compound	space group	system	method	remark	V/N [Å³/atom]
Li2CdSiS2Se2	Cc, monoclinic	-	SevenNet-l3i5 (machine-learned potential)	-	22.9
TiMnFePt	Pmmm, orthorhombic	uniaxially strained by -1.2% along [001]	r2SCAN	doubtful	14.1
TaNbInC	P-3m1, trigonal	-	PBEsol	-	15.4
CaPbMo2O8	I-4, tetragonal	-	r2SCAN	-	14.0
AgTlVF6	F-43m	-4.5% biaxial strain in the (111) plane	r2SCAN	-	16.8
FePt6Cu	P4/mmm	-	LDA	-	13.9
ordered W0.25Mo0.75N	C2/m, monoclinic	uniaxially strained by -2% along [001]	PBEsol	-	9.7
TiCuAgF8	P3m1, trigonal	at p = 4 GPa	PBEsol	doubtful	12.3
MgAg2ZrSe4	I-4, tetragonal	-	HSE06	-	27.7
In6GaSb7	R3, rhombohedral	-	r2SCAN	-	34.2
K2NiH4	I4/mmm, tetragonal	-	LDA	-	11.8
SnI3F	Pnma	at 4.5 GPa	rVV10	-	29.9
IrCo2CuGa4	R-3m, rhombohedral	-	PBEsol	-	12.5
Cs2TiWN4	I-4	-	PBEsol	-	19.7
CuInGe2O6	R3, rhombohedral	-	PBEsol	-	10.8
Sc7Ni2Te2	Imm2	+3% uniaxial strain along [100]	r2SCAN	-	21.8